r²SCAN predicts that YbCdP2O7 in P-1 has a states at the Fermi level of 0.32 per eV per atom.

r²SCAN+U gives lithium iron osmium oxide (Li2FeOsO6) in R3 a net moment of 0.4 μB/atom.